Crystal	Space group	Method	Remark	Result
RuSn$_{2}$	I4/mcm, #140	r2SCAN, with independent particles	-	film's extinction coefficient k at 193 nm 2.76; film's refractive index n at 193 nm 1.33; thickness for an optical density of 3 at 193 nm 39 nm
Tl2Cd5Se8	I-4m2	DFT-HSE06	-	calculated least direct gap 1.08 eV
Tl3SbBr6	P21/c	DFT-r2SCAN	-	calculated Kane energy of the transition across the least direct gap 1.51 eV
Y5AuTe4	I4/m	DFT-r2SCAN	without scattering by electrons; metallic, and in good metals electrons carry most of the heat; the lattice part leaves out scattering by electrons, so may be too high	lattice thermal conductivity along a at 300 K by the Boltzmann equation in r2SCAN 6.29 W/(m K); lattice thermal conductivity along b at 300 K by the Boltzmann equation in r2SCAN 6.29 W/(m K); lattice thermal conductivity along c at 300 K by the Boltzmann equation in r2SCAN 11.37 W/(m K); mean lattice thermal conductivity with one isotope of each element at 300 K by the Boltzmann equation in r2SCAN 8.11 W/(m K); lattice thermal conductivity in its best direction at 300 K by the Boltzmann equation in r2SCAN 11.37 W/(m K)